{"formula": "BeSe", "sg": "P4/nmm, No. 129", "case": "uniaxial strain ∥ [100]: +1%, transverse dimensions constant", "xc": "DFT-LDA", "min. optical phonon freq. at Γ (imag. as negative) [cm⁻¹]": 130.2}